Task: estimate the DFT-PBEsol result for Li2TeO4 (C2/m) (temperature: 300).
Answer: 4ph share of the total scattering rate of heat-carrying phonons in a PBEsol phonon BTE calculation at 300 K 7 % and phonon mean free path at 50% cumulative lattice thermal conductivity at 300 K (BTE, PBEsol) 86.4 nm